Simulation summary

| Compound | Space group | System | Theory | Result |
|---|---|---|---|---|
| Co | P63/mmc | in uniaxial strain normal to (0001), lateral lattice held | PBEsol | magnetic moment (per 2-atom cell, at 0% tensile strain) 3.14 μB; magnetic moment (per 2-atom cell, at 1.2% tensile strain) 3.17 μB; magnetic moment (per 2-atom cell, at 3% tensile strain) 3.2 μB; magnetic moment (per 2-atom cell, at 6% tensile strain) 3.27 μB; magnetic moment (per 2-atom cell, at 9% tensile strain) 3.32 μB |
| CoFe | Pm-3m | fully relaxed (110)[001] shear deformation | PBEsol | magnetic moment (per 2-atom cell, at 0% shear strain) 4.46 μB; magnetic moment (per 2-atom cell, at 1.4% shear strain) 4.46 μB; magnetic moment (per 2-atom cell, at 3.5% shear strain) 4.46 μB; magnetic moment (per 2-atom cell, at 7% shear strain) 4.46 μB; magnetic moment (per 2-atom cell, at 10.5% shear strain) 4.47 μB; magnetic moment (per 2-atom cell, at 14% shear strain) 4.47 μB |